DFT results

PBEsol+D3 predicts that Al2AsBP2 (space group I-4m2) has a hole mass (harmonic mean over directions) of 0.287 m_e.
r²SCAN+rVV10 predicts that a thortveitite-type As2Mn2O7(110) slab (t_film = 5.2 Å) (remark: not the ground state) has a surface energy of 0.76 J/m2.
optB88-vdW predicts that an AgPt2(10-10) slab (space group P-3m1) (t_film = 11.9 Å) has a work function of 5.44 eV.
vdW-DF3-opt2 gives the (100) surface of TiNbSb (space group I4mm) (3.5 Å film) a work function of 3.95 eV.
PBEsol gives AlGa3Ni8Sc2Ti2 (space group Cm) a formation energy of -0.57 eV/atom.
PBEsol predicts that Cd2HgMgS4 (space group I-42m) has a calculated widest gap near the Fermi level of 1.122 eV and a calculated gap between filled and empty levels of 1.122 eV.
PBEsol gives Ta substituting for Y in Y2HfN3 (space group I4/mmm) (1 in 10) a density of states within about 0.4 eV of the Fermi level of 0.210 states/eV per atom.
HSEsol predicts that a Ti2V4W3(0001) slab (space group P-3m1) (t_film = 8.0 Å) has a calculated band gap of 0.00 eV.